Simulation summary

HSE06 on r2SCAN geometries gives an O atom (bonded to 3 Ga; 3.60 Å from the defect) at interstitial H (charge -1; as a hydroxyl; nearest metals Ga at 2.3 Å, Ga at 2.4 Å, Ga at 2.6 Å, Ga at 2.7 Å and Zn at 3.1 Å) in amorphous oxide of Ga and Zn in the atomic ratio 5:1 (remark: such values missed their lab check; a learned potential made the glass; metals trap two of the electrons) a ¹⁷O C_Q of 6.44 MHz.